First-principles data

Q: What does HSE06 give for an interstitial ruthenium atom (Ruᵢ) in sapphire (aluminum oxide) (charge -1, spin 1/2, about C1 symmetry, nucleus: Al with 6 O at 1.86 to 2.05 Å, 2.88 Å from the atom with the most spin) (remark: this charge is never the stable one; the isotropic part lacks core polarization)?
A: The ²⁷Al principal hyperfine constant Aii (smallest in magnitude) is -7.62 MHz, the intermediate-magnitude principal value of the ²⁷Al hyperfine tensor is -11.5 MHz and the principal ²⁷Al hyperfine coupling of largest magnitude is -11.6 MHz.

Q: What does HSE06 give for a Ge vacancy near the interface of pseudomorphic Si₀.₅Ge₀.₅ on Si(001) (7.7 Å into the Si0.5Ge0.5 from interface 1, at a site bonded to 3 Ge + 1 Si) (remark: one site in one model; shallow levels aren't counted; a nearby site is lower; a lower state of another sort isn't counted; the defect moves or rebonds away from this site)?
A: The lowest-energy charge state with the Fermi level at the Si₀.₅Ge₀.₅ valence band edge is 0.00 e and the most stable defect charge when the Fermi energy is at the bottom of the Si₀.₅Ge₀.₅ conduction band is -2 e.

Q: What does transition-state theory with Eckart tunneling on r2SCAN-D4//ωB97X-D3(BJ) give for the homogeneous gas reaction in which IrCl₃ and SiH₂I₂ swap ligands to yield IrCl₂I and SiH₂ClI (remark: not checked against measurements; overstated, as the saddle lies below the reactants; strong spin-orbit coupling is left out)?
A: The decadic logarithm of the reaction rate constant in cm³ per molecule per second at 100 °C in the high-pressure limit is -9.9, the decadic logarithm of the reaction rate constant in cm³ per molecule per second at 200 °C in the high-pressure limit is -10.7, the decadic logarithm of the reaction rate constant in cm³ per molecule per second at 300 °C in the high-pressure limit is -11.5 and the decadic logarithm of the reaction rate constant in cm³ per molecule per second at 400 °C in the high-pressure limit is -12.1.

Q: What does r2SCAN give for substitutional carbon (C_O) near the interface in an amorphous Al₂O₃-on-InGaZnO₄ stack, both layers amorphous (0.1 Å into the amorphous InGaZnO4 from interface 2) (remark: one site in one model; shallow levels aren't counted; includes a wider rearrangement of the stack; its depth differs with its charge)?
A: The stable charge q between the valence and conduction band edges of a-InGaZnO₄ is 6 e.

Task: estimate the LDA result for layered hexagonal Al₀.₇₅Sc₀.₂₅N alloyed with Mg and Si (4.17% and 4.17% of the cation sublattice, respectively), flat layers imposed (stress-free, one quasi-random Al32Sc12Si2Mg2N48 cell) (remark: not checked against measurements).
Answer: a lattice parameter 3.379 angstrom and lattice parameter c 4.197 angstrom

Task: estimate the RPBE//rev-vdW-DF2 result for an adlayer of CuCp on Al/Cu-terminated θ-CuAl2(101) (1.41 nm² cell) (remark: not checked against measurements; at best metastable in rev-vdW-DF2).
Answer: E_form per adsorbate (mean, 2.8 nm⁻², reference states Cu(s), CH₄(g), H₂(g)) 6.69 eV

Q: What does HSE06 on r2SCAN geometries give for an In atom (neighbours O at 2.06, 2.09, 2.16, 2.16 and 2.19 Å; nearest metal Zn at 2.99 Å; 4.42 Å from the defect) at an O vacancy with one H 3.0 Å away (charge 0; as H on metal; the missing O was bonded to 2 In and 2 Zn; the metals nearest to the vacant site are In at 1.8 Å, Zn at 2.1 Å, Zn at 2.1 Å, Zn at 2.5 Å and Zn at 3.4 Å) in amorphous 2:1:3 indium-gallium-zinc oxide (remark: not checked against measurements; a learned potential made the glass; the structure isn't a minimum in HSE06; this method's Ga and In couplings were 30 to 70% too small in two measured radicals; the isotropic part lacks core polarization; this form is never the stable one in HSE06)?
A: The a_iso(¹¹⁵In) is 80.3 MHz, the smallest-magnitude eigenvalue of the In-115 hyperfine matrix is 77.4 MHz, the ¹¹⁵In A-tensor principal value (middle by absolute value) is 77.9 MHz and the principal value of A(¹¹⁵In) with the largest magnitude is 85.5 MHz.

Q: What does rev-vdW-DF2 give for the reaction Ni(EtCp)2* + O* → Ni(EtCp)* + cyclo[C(CH2CH3)(O)CHCHCHCH]* on Ni(111) (remark: this method missed its lab check; the path may rise further; only an estimate, as no saddle converged)?
A: The Ea relative to separately adsorbed reactants is 0.47 eV.

Task: estimate the r2SCAN result for an O atom (bonded to 1 In and 3 Zn; 3.42 Å from the defect) at interstitial H (charge -1; as a hydroxyl; nearest metals Zn at 2.5 Å, Zn at 2.5 Å, Zn at 2.5 Å, Zn at 2.8 Å and Ga at 3.2 Å) in amorphous 1:1:4 indium-gallium-zinc oxide (remark: such values missed their lab check; a learned potential made the glass; it may ionize in a larger cell; metals trap two of the electrons, and in HSE06 such forms are almost never as stable as charge +1).
Answer: ¹⁷O NMR quadrupolar coupling parameter C_Q -2.03 MHz and EFG asymmetry parameter η 0.72

Q: What does LAK on r2SCAN geometries give for an In atom (bonded to 6 O; 3.36 Å from the defect) at an O vacancy holding two H (charge 0; as two H on metals; the missing O was bonded to 3 In and 1 Zn; nearest metals In at 2.2 Å, Zn at 2.2 Å, In at 2.3 Å, In at 2.5 Å and Ga at 3.2 Å) in amorphous 4:1:1 indium-gallium-zinc oxide (remark: such values missed their lab check, which had only other elements; a learned potential made the glass)?
A: The ¹¹⁵In quadrupole coupling C_Q (eQV_zz/h) is 234 MHz.

Task: estimate the PBEsol result for the band of the rock of CH3 bonded to Si (mixed with the antisymmetric Si-C stretch of CH3 bonded to Si; the 2nd highest in wavenumber of 3 such; 2 modes per cell) at the reacting site before the step O-SiMe3* + SiH(NMe2)3 → O-SiH(NMe2)2* + SiMe3(NMe2) (earlier: SiMe3(NMe2) binds at O-H and loses NMe2 as HNMe2) on α-cristobalite SiO2(101) with 4.9 single silanols per nm² (1.6 nm² cell) (remark: not checked against measurements).
Answer: infrared band strength per cell for out-of-plane polarisation 0.1 km/mol

Task: estimate the LAK on r2SCAN geometries result for a Ga atom (bonded to 4 O; 2.99 Å from the defect) at an O vacancy holding one H (charge +1; as H on metal; the missing O was bonded to 1 Ga and 2 Zn; nearest metals Ga at 1.7 Å, Zn at 2.0 Å, Zn at 2.1 Å, Ga at 3.0 Å and Zn at 3.4 Å) in amorphous Ga-Zn oxide (Ga:Zn = 1:2) (remark: such values missed their lab check; a learned potential made the glass).
Answer: NQCC C_Q for Ga-71 7.9 MHz

Q: What does HSE06 give for an oxygen–hafnium divacancy (Va_O–Va_Hf) in baddeleyite-type hafnia (on the O site with 3 Hf neighbours at a mean 2.08 Å, net spin 0 μB at charge -2 and 1 μB at charge -3, in a metastable form at charge -2) (remark: such values missed their lab check)?
A: The lattice relaxation energy in charge state -2, starting from the relaxed structure of charge state -3 is 1.21 eV, the S (q = -2, from the q = -3 geometry) is 40, the effective phonon energy at charge -2, -2/-3 configuration coordinate is 25 meV, the lattice relaxation energy in charge state -3, starting from the relaxed structure of charge state -2 is 1.11 eV, the S (q = -3, from the q = -2 geometry) is 37 and the effective phonon energy at charge -3, -2/-3 configuration coordinate is 24 meV.

Task: estimate the r2SCAN result for Lu-substituted Pbca ZrO₂ (antipolar orthorhombic), Lu/(all cations) = 6.25%, compensating O vacancy site fraction = 1.56% (clamped to the polar phase's (001) plane at 0% biaxial strain, in its own lowest orientation, one quasi-random Zr30Lu2O63 cell) (remark: not checked against measurements).
Answer: energy above the polar Pca2_1 film -4.4 meV per formula unit

Task: estimate the r2SCAN+rVV10//rev-vdW-DF2 result for OH* on Al-terminated NiAl(100) (remark: the same calculation in rev-vdW-DF2 missed its lab check).
Answer: formation energy relative to H₂O(g) and H₂(g) -2.04 eV

Task: estimate the HSE06 result for a complex of a scandium-on-zirconium substitution and a nitrogen-on-oxygen substitution (Sc_Zr–N_O) in monoclinic zirconium dioxide (charge +1, spin 1/2, on the O site with 3 Zr at a mean 2.09 Å, about C1 symmetry, nucleus: Zr with 7 O at 2.08 to 2.28 Å, 3.14 Å from the atom with the most spin) (remark: the isotropic part is numerically unsure by about 3 MHz; the isotropic part lacks core polarization).
Answer: ⁹¹Zr principal hyperfine coupling constant of smallest magnitude -11.3 MHz, A(⁹¹Zr) principal value (middle in magnitude) -11.3 MHz and A(⁹¹Zr) principal value (largest in magnitude) -16.7 MHz

Task: estimate the RPBE//rev-vdW-DF2 result for Rh(MeCp)(chd) adsorbed on Rh(211) precovered with 7.3 CO per nm² (1.78 nm² cell, chd: 1,3-cyclohexadiene) (remark: the same calculation in rev-vdW-DF2 missed its lab check on clean surfaces; an adsorbate's ring lies on the surface, and has nearly left its metal).
Answer: shift in adsorption energy vs. the clean surface (positive if weaker) 1.21 eV

Task: estimate the transition-state theory on r2SCAN+rVV10 result for the reaction H(g) + NH2* → NH* + H2(g) (abstraction by a radical) at a surface Si atom on 4H-SiC (0001) surface with the remaining sites H-covered (a neighbouring Si bears H, 0.98 nm² cell) (remark: this method missed its lab check on barriers).
Answer: log10 r (r in s⁻¹ per free site), from the gas phase at 1 Torr and 1100 °C 3.3, log10 r (r in s⁻¹ per free site), from the gas phase at 1 Torr and 1350 °C 3.6 and log10 r (r in s⁻¹ per free site), from the gas phase at 1 Torr and 1600 °C 3.8

Q: What does HSE06 on r2SCAN geometries give for an In atom (bonded to 6 O; to 5 O without the defect; 2.38 Å from the defect) at interstitial H (charge -1; as a hydroxyl; nearest metals In at 2.4 Å, In at 2.6 Å, In at 2.6 Å, In at 2.9 Å and In at 2.9 Å) in amorphous In₂O₃ (a-In₂O₃) (remark: such values missed their lab check, which had only other elements; a learned potential made the glass; it may ionize in a larger cell; metals trap two of the electrons, and in HSE06 such forms are almost never as stable as charge +1; includes a lasting rearrangement of the glass)?
A: The ¹¹⁵In quadrupole coupling C_Q (eQV_zz/h) is 309 MHz.

Task: estimate the r2SCAN+rVV10 on rescaled r2SCAN geometries result for N trapped at a vacancy in tantalum (Ta) (space group Im-3m, No. 229) (remark: not checked against measurements).
Answer: log10 of the vacancy concentration per host atom required to trap 50% of the N at 100 °C -5.4, log10 of the vacancy concentration per host atom required to trap 50% of the N at 400 °C -3.4 and log10 of the vacancy concentration per host atom required to trap 50% of the N at 800 °C -2.5

Q: What does HSE06 give for W on Ga's site with added H near the interface of amorphous Al2O3 on β-Ga2O3(-201) (7.0 Å into the β-Ga2O3 from interface 1) (remark: one site in one model; the passivant doesn't stay bonded at the defect; its depth differs with its charge; this method missed its lab check)?
A: The isotropic 183W hyperfine parameter at the most spin-polarized atom in charge state +1 is -145.4 MHz.

Task: estimate the LDA result for wurtzite Al₀.₆₇Sc₀.₃₃N with 16.7% Y on the cation sublattice ((0001) film at -2% biaxial strain, one quasi-random Al24Sc16Y8N48 cell, uniform polarization reversal through the layered hexagonal structure) (remark: the same calculation in r2SCAN+rVV10 missed its lab check; real films switch at far lower fields).
Answer: forward-switching intrinsic Ec, from the steepest gradient of the energy–polarization path 31.6 MV/cm and backward-switching intrinsic Ec, from the steepest gradient of the energy–polarization path 31.0 MV/cm

Task: estimate the r2SCAN result for a sodium-on-aluminum substitution (Na_Al) in Ga₃AlP₄ (space group P-43m, No. 215) (an ordered alloy) (remark: the spin is unsure; this charge state isn't settled).
Answer: μ_Na in the PAW sphere at defect charge state q = +1 0.03 Bohr magnetons and μ_Na in the PAW sphere at defect charge state q = 0 0.02 Bohr magnetons

Task: estimate the ωB97M-V//r2SCAN+rVV10 result for the reaction O-H* + SiH3(NiPr2) → O-SiH3* + HNiPr2 (first ligand exchange) on Si₀.₅Ge₀.₅(100) with Si–OH and Ge–H on each Si–Ge dimer, placed on alternate sides of the dimer row (1.22 nm² cell) (remark: not checked against measurements; one random arrangement of the alloy).
Answer: reactant adsorption energy (negative if bound) -0.75 eV, overall reaction energy, from separated reactants to separated products -0.86 eV, reaction energy from separated reactants to adsorbed products, before desorption -1.27 eV and E_des (product) 0.41 eV

Task: estimate the PBEsol ΔSCF on r2SCAN+rVV10 geometries result for a Hf atom (bonded to 4 Cl, and to 2 O of the surface) of intact adsorbed HfCl4 on dimerized Ge(100) (2×1) fully covered by OH/H pairs, one per dimer, with the OH groups in line along one side of the row (coverage 0.78 per nm²) (remark: not checked against measurements; at best metastable, as a reacted form is lower; less sure, as electrons probably drifted into a level that the hole pulls down; less sure for a transition metal in a compound).
Answer: Hf 4f7/2 core-level shift with respect to Hf bound to 4 Cl atoms in gaseous HfCl₄ -2.73 eV

Q: What does r2SCAN ΔSCF give for Hf on Y's site next to Si on Y's site in cubic Y2O3 (space group Ia-3) (charge 0, on the Y site with 6 O at 2.25 to 2.33 Å, atom: Hf with 6 O at 2.03 to 2.23 Å, part of the defect) (remark: such values missed their lab check, which had only other elements; the frozen core may make Hf's shifts 10 to 20% too large)?
A: The ΔEB(Hf 4f) relative to Hf_Y (q = +1) is -0.60 eV, the initial-state contribution to the Hf 4f core-level shift relative to substitutional Hf on the Y site in charge state +1 is -0.61 eV and the final-state component of the Hf 4f CLS (vs. Hf_Y with q = +1) is 0.01 eV.

Task: estimate the LDA result for monoclinic (P21/c) Hf0.5Zr0.5O2 with Sc on 12.5% of the cation sites and Mo on 6.25% of the cation sites (stress-free, one quasi-random Hf13Zr13Sc4Mo2O64 cell).
Answer: one third of the trace of the static dielectric tensor at fixed strain 19.9, smallest principal value of εr^S (static) 16.0, middle principal static relative permittivity at fixed strain 20.7 and greatest principal value of the static relative permittivity tensor at zero strain change 23.0

Q: What does r2SCAN+rVV10 give for HBr-covered Cu₂O(111) (0.8 HBr/nm², initially bare) (1.24 nm² cell) (remark: a rebuilt layer, which a real surface needn't reach; its electronic state is in doubt)?
A: The average Bader charge on added H atoms coordinated to 1 O is 0.58 e and the average H–O bond length of added H bonded to 1 O is 0.965 angstrom.

Q: What does HSE06 on r2SCAN geometries give for an O atom (bonded to 1 In, 1 Ga and 2 Zn; 2.98 Å from the defect) at an O vacancy with one H 3.0 Å away (charge -1; as H on metal; the missing O was bonded to 2 In and 1 Zn; the metals nearest to the vacant site are In at 1.4 Å, In at 2.4 Å, Zn at 2.6 Å, Ga at 3.1 Å and In at 3.7 Å) in a-InGaZnO₄ at a low density of 4.75 g/cm³ (remark: such values missed their lab check; a learned potential made the glass; metals trap two of the electrons, and in HSE06 such forms are almost never as stable as charge +1)?
A: The ¹⁷O NMR quadrupolar coupling parameter C_Q is 2.30 MHz.

Task: estimate the binary-encounter-Bethe (BEB) theory on G0W0 levels//ωB97X-D3(BJ) result for gaseous RhCp(CO)(N2) (name: carbonyl(cyclopentadienyl)(dinitrogen)rhodium) (remark: not checked against measurements).
Answer: peak electron-impact TICS 24.8 Å² and electron energy E_max at peak ionization cross section 78 eV

Task: estimate the ωB97M-V/C-PCM//B3LYP-D4 result for the cleavage of the Si–Cl bond in the Si(SiH₃)₃–Cl cluster model of halogen-etched silicon by HF₂⁻ in aqueous solution (no further explicit waters, etchant at 1 mol/L, associative path) (remark: this method missed its lab check; no saddle was found, so a constrained structure stands in for it; in ωB97M-V/SMD it lies below a neighboring minimum, so is no barrier from that side; with so few waters the separated reactants lie too high, so the etchant seems too reactive).
Answer: relative Gibbs energy of TS1 (Si-F bond forming and H transfer, 25 °C, separated reactants taken as zero) 23.6 kJ/mol

Task: estimate the HISS result for O_i near the a-Al₂O₃/a-InGaZn₄O₇ interface (0.1 Å into the amorphous Al2O3 from interface 1, bonded to 2 O at charge +2, bonded to 2 Al + 3 Zn at charge -2) (remark: one site in one model; shallow levels aren't counted; includes a wider rearrangement of the stack; the defect moves or rebonds away from this site).
Answer: q(EF = E_VBM), a-InGaZn₄O₇ 2 e and charge state of lowest formation energy at the conduction band minimum of amorphous InGaZn₄O₇ -2 e